First-principles data

With mBEEF, we obtain for Au2BiScSe4 (Amm2, orthorhombic) (remark: doubtful: it includes the strain energy of another functional's geometry) an E_form of -0.46 eV atom⁻¹. Calculations on Sc2AsSe (Pmmn) with HSE06 yield an E_form of -1.74 eV atom⁻¹. With LDA, we obtain for VPd5 (Cmmm, orthorhombic) ((100)-plane biaxial strain: -1.6%) a density of electronic states g(E) within roughly 0.2 eV on either side of the Fermi level of 0.978 states/eV per atom, a spin polarization near EF of 34.23 % and a maximum spin magnetic moment on a single atom of 0.674 μB. Calculations on NaFe2Sb2 (I4/mmm, tetragonal) with PET-OMat-S (machine-learned potential) yield an elastic stiffness coefficient c44 of 7.86 GPa and an isotropic Poisson ratio (VRH) of 0.350.